First-principles data

r²SCAN+rVV10 run on Sb2Se (P2/m, no. 10) finished: 5s orbital population per Sb atom (occupied states) = 1.8, DOS-weighted average of E − E_F over occupied Sb 5s states = -9.18 eV, 5p orbital population per Sb atom (occupied states) = 3.0, DOS-weighted average of E − E_F over occupied Sb 5p states = -3.53 eV, 4p orbital population per Se atom (occupied states) = 4.4, DOS-weighted average of E − E_F over occupied Se 4p states = -3.46 eV
r²SCAN+rVV10 run on TeAt2 (P1, no. 1) finished: 5s orbital population per Te atom (occupied states) = 1.9, tellurium 5s band centre (filled states only, valence band top at zero) = -11.02 eV, 5p orbital population per Te atom (occupied states) = 3.9, tellurium 5p band centre (filled states only, valence band top at zero) = -2.84 eV, 6p orbital population per At atom (occupied states) = 5.0, astatine 6p band centre (filled states only, valence band top at zero) = -1.76 eV
r²SCAN run on Mg2Pt3Ga (R-3m, no. 166) finished: 5d orbital population per Pt atom (occupied states) = 9.2, DOS-weighted average of E − E_F over occupied Pt 5d states = -3.44 eV, 4s orbital population per Ga atom (occupied states) = 1.3, DOS-weighted average of E − E_F over occupied Ga 4s states = -7.32 eV, 4p orbital population per Ga atom (occupied states) = 2.5, DOS-weighted average of E − E_F over occupied Ga 4p states = -4.36 eV
r²SCAN run on Sc2Ir5InSi2 (P4/mbm) finished: 3d orbital population per Sc atom (occupied states) = 1.8, DOS-weighted average of E − E_F over occupied Sc 3d states = -2.91 eV, 5d orbital population per Ir atom (occupied states) = 8.1, DOS-weighted average of E − E_F over occupied Ir 5d states = -3.30 eV, 5s orbital population per In atom (occupied states) = 1.1, DOS-weighted average of E − E_F over occupied In 5s states = -7.00 eV
r²SCAN run on Ti4AlN2 (Cmcm) finished: 3d orbital population per Ti atom (occupied states) = 2.8, DOS-weighted average of E − E_F over occupied Ti 3d states = -2.42 eV, 3p orbital population per Al atom (occupied states) = 2.5, DOS-weighted average of E − E_F over occupied Al 3p states = -2.56 eV, 2p orbital population per N atom (occupied states) = 4.1, DOS-weighted average of E − E_F over occupied N 2p states = -5.24 eV
r²SCAN run on BaGa2Sn4 (Cmmm, no. 65) finished: 5s orbital population per Sn atom (occupied states) = 1.5, DOS-weighted average of E − E_F over occupied Sn 5s states = -6.85 eV, 5p orbital population per Sn atom (occupied states) = 2.6, DOS-weighted average of E − E_F over occupied Sn 5p states = -2.95 eV
r²SCAN+rVV10 run on C24H30CdN4O10S2 (C2, no. 5) finished: 2p orbital population per N atom (occupied states) = 4.0, nitrogen 2p band centre (filled states only, valence band top at zero) = -5.06 eV, 1s orbital population per H atom (occupied states) = 0.7, hydrogen 1s band centre (filled states only, valence band top at zero) = -5.23 eV, 4d orbital population per Cd atom (occupied states) = 10, cadmium 4d band centre (filled states only, valence band top at zero) = -6.24 eV
r²SCAN+U run on BaNi3(CO3)4 (R32) finished: 2p orbital population per O atom (occupied states) = 4.9, oxygen 2p band centre (filled states only, valence band top at zero) = -3.71 eV
r²SCAN run on Hf2Ni2InSb (I-42d) finished: 5p orbital population per In atom (occupied states) = 2.6, indium 5p band centre (filled states only, valence band top at zero) = -2.13 eV, 5s orbital population per Sb atom (occupied states) = 1.5, antimony 5s band centre (filled states only, valence band top at zero) = -10.32 eV, 5p orbital population per Sb atom (occupied states) = 3.7, antimony 5p band centre (filled states only, valence band top at zero) = -3.73 eV
r²SCAN run on Y2Co14B (P42/mnm, no. 136) finished: 4d orbital population per Y atom (occupied states) = 2.3, DOS-weighted average of E − E_F over occupied Y 4d states = -2.59 eV, 3d orbital population per Co atom (occupied states) = 7.8, DOS-weighted average of E − E_F over occupied Co 3d states = -2.73 eV, 2p orbital population per B atom (occupied states) = 2.8, DOS-weighted average of E − E_F over occupied B 2p states = -4.34 eV
r²SCAN run on Ni14CuGe (Amm2) finished: 4p orbital population per Ge atom (occupied states) = 3.2, DOS-weighted average of E − E_F over occupied Ge 4p states = -5.14 eV
r²SCAN run on Ac2IF5 (Immm, no. 71) finished: 2p orbital population per F atom (occupied states) = 5.4, fluorine 2p band centre (filled states only, valence band top at zero) = -3.77 eV